Task: estimate the PBEsol ΔSCF on r2SCAN+rVV10 geometries result for an O atom (in C3H6O2; bonded to C, and to Si of the surface) of reacted EtCOOH (turned into C4H9O2 (with CH3 from the slab, on Si)) on silylated SiO<sub>2</sub> (α-cristobalite, (101) face) with 2.4 –OSi(CH₃)₃ and 2.4 residual OH per nm² (θ = 0.61 nm⁻²) (remark: its lab check passed, but had no case like this; one of several forms of this termination; other products may be lower).
Answer: O 1s core ionization energy (relative to the vacuum level of the surface with no adsorbate, calibrated using one experimental peak) 536.42 eV and O 1s BE shift from the substrate signal -0.81 eV

Task: estimate the PBEsol ΔSCF on r2SCAN+rVV10 geometries result for a surface O atom (bonded to H and 2 Al; donating an H bond to O; 2.5 Å below the adsorbate-free surface's top heavy atom) beside reacted AlMe3 (split into C2H6Al (on O) and CH3 (on Al)) on a-Al<sub>2</sub>O<sub>3</sub> (7.2 OH/nm²) (θ = 0.90 nm⁻²) (remark: its lab check passed, but had no case like this; one small patch, and a learned potential made the glass; the surface is metastable, as it has a lower form; other products may be lower).
Answer: O 1s core ionization energy (relative to the vacuum level of the surface with no adsorbate, calibrated using one experimental peak) 538.09 eV and O 1s BE shift from the substrate signal 2.05 eV

Task: estimate the r2SCAN ΔSCF on r2SCAN+rVV10 geometries result for a surface O atom (bonded to Hf, and to Hf of the adsorbate; accepting an H bond from O; level with the adsorbate-free surface's top heavy atom) beside the adsorbed product of the step O-Hf(C5H5)(NMe2)2* + H2O → O-Hf(C5H5)(NMe2)(OH)* + HNMe2 (earlier: HfCp(NMe2)3 binds at O-H and loses NMe2 as HNMe2) on HfO<sub>2</sub>(-111) (monoclinic, hydroxylated, 2.3 terminal OH nm⁻² + 2.3 bridging OH nm⁻²) (θ = 0.76 nm⁻²) (remark: its lab check passed, but had no case like this; the product may have lower forms).
Answer: O 1s core ionization energy (relative to the vacuum level of the surface with no adsorbate, calibrated using one experimental peak) 534.86 eV, O 1s BE shift from the substrate signal -0.34 eV, initial-state contribution to the O 1s core-level shift relative to the substrate peak -0.38 eV and final-state contribution to the O 1s core-level shift relative to the substrate peak 0.04 eV